{"formula": "BaSrO4", "sg": "Cmmm", "case": "-1% biaxial strain in the (100) plane", "xc": "HSE06 hybrid DFT", "computed direct gap Eg,dir [eV]": 4.189}
{"formula": "SrZrN₂", "sg": "P4/nmm, No. 129", "xc": "DFT-LDA", "computed direct gap Eg,dir [eV]": 1.206}